Computed values

transition-state theory on rev-vdW-DF2//r2SCAN+rVV10 predicts that the reaction N-H* + MoO2Cl2 → N-MoO2Cl* + HCl at a full inhibitor layer of benzenethiol (bound by PhSH + NH2* → C6H5S* + NH3; 3.4 per nm²), less one molecule per cell, on amorphous Si3N4 surface with 4.3 NH2 nm⁻² and 4.3 NH nm⁻² (1.16 nm² supercell, gas pressure 10 Pa) (remark: not checked against measurements; its edge-sharing tetrahedra may be unusually reactive; one patch of a glass that a learned potential made; the slab has a lower form; with estimated vibrations) has an E_a(from adsorbed state, 400 °C) in the Arrhenius rate law of 1.27 eV, a log10 of the surface reaction rate constant relative to the adsorbed state, k in s⁻¹, T = 400 °C of 3.7 and a log10 of the reaction probability at 400 °C of -6.9.
transition-state theory on HSE06-D3(BJ)//r2SCAN+rVV10 predicts that the reaction O-H* + HfCl4 → O-HfCl3* + HCl at a full inhibitor layer of (3-aminopropyl)triethoxysilane (bound by APTES + H* → SiC7H18NO2* + C2H6O; 1.4 per nm²), less one molecule per cell, on a-SiO2 with an OH site density of 4.1 sites/nm² (1.45 nm² supercell, gas pressure 10 Pa) (remark: not checked against measurements; one patch of a glass that a learned potential made; the slab has a lower form; with estimated vibrations) has an E_a(from adsorbed state, 250 °C) in the Arrhenius rate law of 0.85 eV, a log10 of the surface reaction rate constant relative to the adsorbed state, k in s⁻¹, T = 250 °C of 4.9, a log10(k_rev/s⁻¹) at 250 °C of 12.3 and a log10 of the reaction probability at 250 °C of 0.0.
transition-state theory on rev-vdW-DF2//r2SCAN+rVV10 gives the reaction RuCpEt(CO)2 → C9H9O2Ru* + H* (by C-H scission; RuCpEt(CO)2 = dicarbonyl(cyclopentadienyl)(ethyl)ruthenium) at a full inhibitor layer of bis(dimethylamino)dimethylsilane (bound by SiMe2(NMe2)2 → SiC6H17N2* + ½ H2; 1.9 per nm²) on pristine Ru(0001) (1.57 nm² supercell, gas pressure 10 Pa) (remark: not checked against measurements; an unconfirmed saddle; the inhibitors move aside, over an unknown barrier; with estimated vibrations) an E_a(from adsorbed state, 250 °C) in the Arrhenius rate law of 0.97 eV, a log10 of the surface reaction rate constant relative to the adsorbed state, k in s⁻¹, T = 250 °C of 1.6, a log10(k_rev/s⁻¹) at 250 °C of 5.4 and a log10 of the reaction probability at 250 °C of -12.3.
transition-state theory on rev-vdW-DF2//r2SCAN+rVV10 gives the reaction [C2H3O2]* + MoOCl4 → Cl* + [C2H3O2]MoOCl3* at a full inhibitor layer of acetic acid (bound by AcOH + OH* → C2H3O2* + H2O; 5.4 per nm²) on a-Al2O3 with an OH site density of 7.2 sites/nm² (1.11 nm² supercell, gas pressure 10 Pa) (remark: not checked against measurements; an unconfirmed saddle; one patch of a glass that a learned potential made; other bonds change too; the reference layer relaxed to a lower form; the slab has a lower form; with estimated vibrations) an E_a(from adsorbed state, 400 °C) in the Arrhenius rate law of 2.06 eV, a log10 of the surface reaction rate constant relative to the adsorbed state, k in s⁻¹, T = 400 °C of -2.2, a log10(k_rev/s⁻¹) at 400 °C of 7.6 and a log10(r_fwd / s⁻¹) per site at 400 °C, reverse reaction neglected of -10.8.
transition-state theory on rev-vdW-DF2//r2SCAN+rVV10 gives the reaction HfCp(NMe2)3 → C11H22HfN3* + H* (by C-H scission; HfCp(NMe2)3 = (cyclopentadienyl)tris(dimethylamido)hafnium) at a full inhibitor layer of 3-hexyne (bound by hexyne → C6H9* + ½ H2; 3.4 per nm²), less one molecule per cell, on pristine W(110) (1.48 nm² supercell, gas pressure 10 Pa) (remark: not checked against measurements; with estimated vibrations) an E_a(from adsorbed state, 250 °C) in the Arrhenius rate law of 1.13 eV, a log10 of the surface reaction rate constant relative to the adsorbed state, k in s⁻¹, T = 250 °C of 2.3, a log10(k_rev/s⁻¹) at 250 °C of 8.2 and a log10 of the reaction probability at 250 °C of -11.0.